First-principles data

| Crystal | Method | Remark | Result |
|---|---|---|---|
| PtSi(100) (Pnma)/Te<sub>2</sub>SO<sub>7</sub>(110) (Pmn2<sub>1</sub>) interface | r2SCAN+rVV10 | this method failed a lab check: work of separation | interface separation energy 1.49 J/m² |
| GeO<sub>2</sub>(100) (P4<sub>2</sub>/mnm)/BaO(100) (Fm-3m) interface, coincidence cell 2 | r2SCAN+rVV10 | - | interface separation energy 0.451 J/m²; shortest nearest-neighbour distance across the interface 3.05 Å; interface dipole potential step ΔV 1.93 eV |
| Fm-3m Pt(100) on Fm-3m Pd(100), fit 4 | r2SCAN+rVV10 | - | interface separation energy 3.85 J/m²; shortest nearest-neighbour distance across the interface 2.53 Å; ΔΦ (Pt relative to Pd) 0.652 eV |
| GdScO<sub>3</sub>(100) (Pnma)/KMgF<sub>3</sub>(110) (Pm-3m) interface | r2SCAN+rVV10 | - | interface separation energy 2.15 J/m²; shortest nearest-neighbour distance across the interface 2.02 Å; interface dipole potential step ΔV -0.0898 eV |